Calculated properties

Crystal & Symmetry & Theory & Remark & Result \\
\hline
Y2PtZn & P4/mmm & HSE06 & - & elastic constant C13 53.67 GPa; elastic constant C33 108.6 GPa; elastic constant C44 41.19 GPa; Poisson's ratio (Hill average) 0.290; longitudinal speed of sound in a polycrystal 4.015 km/s; transverse speed of sound in a polycrystal 2.184 km/s \\
SrIn2Se4 & I422 & optB88-vdW & - & elastic constant C13 16.22 GPa; elastic constant C33 83.18 GPa; elastic constant C44 15.94 GPa; Poisson's ratio (Hill average) 0.268; longitudinal speed of sound in a polycrystal 3.244 km/s; transverse speed of sound in a polycrystal 1.826 km/s \\
rhombohedral CdAlAsS & R3m & LDA & - & elastic constant C13 45.60 GPa; elastic constant C33 131.9 GPa; elastic constant C44 25.54 GPa; Poisson's ratio (Hill average) 0.319; longitudinal speed of sound in a polycrystal 4.998 km/s; transverse speed of sound in a polycrystal 2.579 km/s \\
trigonal LiGeP & P3m1 & LDA & - & elastic constant C13 14.87 GPa; elastic constant C33 55.31 GPa; elastic constant C44 12.90 GPa; Poisson's ratio (Hill average) 0.246; longitudinal speed of sound in a polycrystal 4.807 km/s; transverse speed of sound in a polycrystal 2.789 km/s \\
tetragonal K₂ScBO₄ & I4̄ & PBEsol & - & elastic constant C13 57.26 GPa; elastic constant C33 82.07 GPa; elastic constant C44 4.94 GPa; Poisson's ratio (Hill average) 0.405 \\
CaBePH & P3m1 & PBEsol & - & elastic constant C13 30.47 GPa; elastic constant C33 105.8 GPa; elastic constant C44 63.13 GPa; Poisson's ratio (Hill average) 0.173; longitudinal speed of sound in a polycrystal 7.837 km/s; transverse speed of sound in a polycrystal 4.929 km/s \\
trigonal RbGeSbBr₆ & P312 & optB88-vdW & doubtful: it relaxed to a cell whose proportions differ from the given one's by over 8% & elastic constant C13 10.57 GPa; elastic constant C33 14.42 GPa; elastic constant C44 6.11 GPa; Poisson's ratio (Hill average) 0.365; longitudinal speed of sound in a polycrystal 2.353 km/s; transverse speed of sound in a polycrystal 1.086 km/s \\
tetragonal Mg₂CdHgTe₄ & I4̄ & HSE06 & - & elastic constant C13 32.64 GPa; elastic constant C33 50.57 GPa; elastic constant C44 19.69 GPa; Poisson's ratio (Hill average) 0.336; longitudinal speed of sound in a polycrystal 3.304 km/s; transverse speed of sound in a polycrystal 1.643 km/s \\
Ba2SH2 & P-3m1 & PBEsol & - & elastic constant C13 25.71 GPa; elastic constant C33 62.60 GPa; elastic constant C44 21.56 GPa; Poisson's ratio (Hill average) 0.272; longitudinal speed of sound in a polycrystal 3.923 km/s; transverse speed of sound in a polycrystal 2.196 km/s \\
K4Na2PSb & P-6m2 & HISS & - & elastic constant C13 7.74 GPa; elastic constant C33 30.67 GPa; elastic constant C44 9.45 GPa; Poisson's ratio (Hill average) 0.241; longitudinal speed of sound in a polycrystal 3.819 km/s; transverse speed of sound in a polycrystal 2.232 km/s \\
trigonal CdZn₅S₄Se₂ & P3m1 & HSE06 & - & elastic constant C13 40.34 GPa; elastic constant C33 126.9 GPa; elastic constant C44 24.22 GPa; Poisson's ratio (Hill average) 0.312; longitudinal speed of sound in a polycrystal 4.786 km/s; transverse speed of sound in a polycrystal 2.501 km/s \\
tetragonal HfIn₂Ga & I4̄m2 & PBEsol & - & elastic constant C13 54.99 GPa; elastic constant C33 158.9 GPa; elastic constant C44 49.99 GPa; Poisson's ratio (Hill average) 0.276; longitudinal speed of sound in a polycrystal 4.002 km/s; transverse speed of sound in a polycrystal 2.225 km/s \\
tetragonal Mg₂SiGeAs₄ & I4̄ & WC & - & elastic constant C13 50.12 GPa; elastic constant C33 66.70 GPa; elastic constant C44 38.09 GPa; Poisson's ratio (Hill average) 0.312; longitudinal speed of sound in a polycrystal 4.935 km/s; transverse speed of sound in a polycrystal 2.581 km/s \\
tetragonal Be₄CdS₅ & I4̄m2 & PBEsol & - & elastic constant C13 65.63 GPa; elastic constant C33 147.4 GPa; elastic constant C44 54.07 GPa; Poisson's ratio (Hill average) 0.272; longitudinal speed of sound in a polycrystal 6.872 km/s; transverse speed of sound in a polycrystal 3.846 km/s \\
trigonal ZrHf₂SSe₅ & P3m1 & rVV10 & - & elastic constant C13 11.43 GPa; elastic constant C33 43.37 GPa; elastic constant C44 10.90 GPa; Poisson's ratio (Hill average) 0.237 \\
trigonal ScAgS₂ & P3̄m1 & PBEsol & - & elastic constant C13 58.54 GPa; elastic constant C33 145.4 GPa; elastic constant C44 12.14 GPa; Poisson's ratio (Hill average) 0.370; longitudinal speed of sound in a polycrystal 4.899 km/s; transverse speed of sound in a polycrystal 2.228 km/s \\